InMg5 (P-62m), (10-10) surface plane, 4.8 Å film
functional: PBEsol
mean distance to the nearest neighbour: 3.103 Å
distance between the film's outermost nuclei: 3.195 Å
shortest distance between two atoms: 3.076 Å

ZrPbBr6 (P312), free-standing 2D crystal, 3 layers
functional: r²SCAN+D3(BJ)
mean distance to the nearest neighbour: 2.685 Å
height between the outermost atoms: 15.72 Å
mean spacing of the layers: 6.310 Å

Sn8AuPd (C222), (010) surface plane, 5.8 Å film
functional: PBEsol
mean distance to the nearest neighbour: 2.754 Å
distance between the film's outermost nuclei: 2.751 Å
shortest distance between two atoms: 2.744 Å

orthorhombic zinc germanium dinitride (Pna2_1), (100) surface plane, 5.4 Å film
functional: PBEsol
mean distance to the nearest neighbour: 1.802 Å
distance between the film's outermost nuclei: 3.864 Å
shortest distance between two atoms: 1.763 Å

rock-salt NbC (Fm-3m), (001) surface, 11.1 Å film
functional: PBEsol
mean distance to the nearest neighbour: 2.167 Å
distance between the film's outermost nuclei: 9.002 Å
shortest distance between two atoms: 2.087 Å

bcc elemental lithium, (110) surface plane, 9.7 Å film
functional: PBEsol
mean distance to the nearest neighbour: 2.900 Å
distance between the film's outermost nuclei: 7.109 Å
shortest distance between two atoms: 2.900 Å

ordered Hf0.5Ti0.5Ge (Amm2), (010) surface plane, 3.8 Å film
functional: PBEsol
mean distance to the nearest neighbour: 2.665 Å
distance between the film's outermost nuclei: 2.249 Å
shortest distance between two atoms: 2.624 Å

wurtzite indium monoantimonide, (10-10) surface plane, 11.8 Å film
functional: LDA
mean distance to the nearest neighbour: 2.772 Å
distance between the film's outermost nuclei: 9.832 Å
shortest distance between two atoms: 2.726 Å

rocksalt lead monoselenide, (001) surface plane, 15.3 Å film
functional: PBEsol
mean distance to the nearest neighbour: 2.930 Å
distance between the film's outermost nuclei: 12.07 Å
shortest distance between two atoms: 2.881 Å

rutile molybdenum(IV) oxide, (001) surface plane, 8.0 Å film
functional: PBE
mean distance to the nearest neighbour: 1.918 Å
distance between the film's outermost nuclei: 6.004 Å
shortest distance between two atoms: 1.890 Å

Fe2B (iron hemiboride) (I4/mcm), (101) surface plane, 6.3 Å film
functional: LDA
mean distance to the nearest neighbour: 2.039 Å
distance between the film's outermost nuclei: 5.113 Å
shortest distance between two atoms: 1.980 Å

orthorhombic chromium monoboride, (001) surface plane, 7.2 Å film
functional: PBEsol
mean distance to the nearest neighbour: 1.935 Å
distance between the film's outermost nuclei: 5.798 Å
shortest distance between two atoms: 1.746 Å

InYN2 (I4_1/amd), (001) surface plane, 7.0 Å film
functional: PBEsol
mean distance to the nearest neighbour: 2.290 Å
distance between the film's outermost nuclei: 4.727 Å
shortest distance between two atoms: 2.251 Å

CaHfO2F2 (R3m), (11-20) surface, 5.6 Å film
functional: PBE
mean distance to the nearest neighbour: 2.070 Å
distance between the film's outermost nuclei: 7.237 Å
shortest distance between two atoms: 1.934 Å

CoHf, (110)-oriented slab, about 9 Å thick, with Ga for the outermost Hf
functional: PBEsol
remark: doubtful
mean distance to the nearest neighbour: 2.545 Å
height between the outermost atoms: 6.189 Å

CuO (copper monoxide) (P4_2/mmc), (101) surface plane, 7.6 Å film
functional: PBEsol
mean distance to the nearest neighbour: 1.867 Å
distance between the film's outermost nuclei: 6.110 Å
shortest distance between two atoms: 1.830 Å